Simulation summary

r²SCAN gives MgSc2O4 (space group Fd-3m) a lattice thermal conductivity in its best direction at 300 K by the Boltzmann equation in r2SCAN of 23.13 W/(m K).
r²SCAN+rVV10 predicts that Sc2GeI2 (space group R-3m) has a lattice thermal conductivity in its best direction at 300 K by the Boltzmann equation in r2SCAN of 8.07 W/(m K).
r²SCAN predicts that SrNb8O14 (space group Pbam) has a lattice thermal conductivity in its best direction at 300 K by the Boltzmann equation in r2SCAN of 5.05 W/(m K).
r²SCAN+rVV10 predicts that MgHgTe2 (space group P-4m2) has a lattice thermal conductivity in its best direction at 300 K by the Boltzmann equation in r2SCAN of 1.30 W/(m K).
r²SCAN predicts that BaMg2O3 (space group C2/m) (temperature: 300) has a lattice thermal conductivity in its best direction at 300 K by the Boltzmann equation in r2SCAN of 7.17 W/(m K), a mean lattice thermal conductivity with one isotope of each element at 300 K by the Boltzmann equation in r2SCAN of 5.32 W/(m K), a share of the heat-carrying phonons' scattering that is by four-phonon collisions at 300 K by the Boltzmann equation in r2SCAN of 12.9 %, a free path beyond which half of the heat is carried at 300 K by the Boltzmann equation in r2SCAN of 10.7 nm, a lattice thermal conductivity along a at 300 K by the Boltzmann equation in r2SCAN of 4.52 W/(m K) and a lattice thermal conductivity along b at 300 K by the Boltzmann equation in r2SCAN of 7.17 W/(m K).
r²SCAN+rVV10 predicts that Y2TeS2 (space group Immm) has a lattice thermal conductivity in its best direction at 300 K by the Boltzmann equation in r2SCAN of 5.47 W/(m K).
r²SCAN predicts that yttrium monoaluminate (space group Pnma) (temperature: 300) has a lattice thermal conductivity in its best direction at 300 K by the Boltzmann equation in r2SCAN of 12.31 W/(m K), a mean lattice thermal conductivity with one isotope of each element at 300 K by the Boltzmann equation in r2SCAN of 11.33 W/(m K), a share of the heat-carrying phonons' scattering that is by four-phonon collisions at 300 K by the Boltzmann equation in r2SCAN of 3.2 %, a free path beyond which half of the heat is carried at 300 K by the Boltzmann equation in r2SCAN of 80.8 nm, a lattice thermal conductivity along a at 300 K by the Boltzmann equation in r2SCAN of 9.72 W/(m K) and a lattice thermal conductivity along b at 300 K by the Boltzmann equation in r2SCAN of 12.31 W/(m K). Experiment gives YAlO3 (Pnma) a thermal conductivity of 11 W/(m K) (orthorhombic, single crystal, 300 K, undoped).
r²SCAN predicts that Cu2InGaS4 (space group I-4) has a lattice thermal conductivity in its best direction at 300 K by the Boltzmann equation in r2SCAN of 8.08 W/(m K).